Simulation summary

Task: estimate the r2SCAN result for ordered In0.6Al0.4As0.2Sb0.8 (space group Imm2).
Answer: cell parameter a 4.451 Å, cell parameter along the b axis 4.469 Å, cell parameter along the c axis 31.49 Å, density 5.092 g/cc, mean nearest-neighbour distance 2.694 Å and mean In–neighbor distance (4 nearest neighbors) 2.787 Å

Q: What does revPBE give for the neutral V_Nb defect in yttrium niobate (space group P21) (24-atom cell)?
A: The total spin moment per cell is 1 μB and the largest atomic spin magnetic moment is 0.622 μB.

Task: estimate the PBE+D3(BJ) result for a 2D form of ordered FeSe0.5Te0.5 (space group P4/nmm) (3 layers).
Answer: energy of cleavage 0.59 J m-2

Q: What does HSE06@PBE give for the (110) sodium lanthanum sulfide surface (space group I41/amd) (8.1 Å film)?
A: The ionization energy is 5.33 eV.